Calculated properties

| compound | method | result |
|---|---|---|
| C-face 3C-SiC(111) terminated with 2/3 ML NC and 1/3 ML P under +2.5% strain | DFT-HSE06 | ionisation potential I$_p$ 10.3 eV; χ 8.26 eV |
| germanium (111) surface strained by −2% with iodine on two-thirds of its sites and fluorine on the rest | VASP (HSE06) | ionisation potential I$_p$ 5.47 eV |
| silicon (111) surface strained by +0.7% with arsenic on two-thirds of its sites and hydrogen on the rest | DFT-HSE06 | ionisation potential I$_p$ 5.42 eV; χ 4.34 eV |
| ⅔ F + ⅓ H on diamond (111) at −1.2% strain | DFT-HSE06 | ionisation potential I$_p$ 7.23 eV; χ 1.89 eV |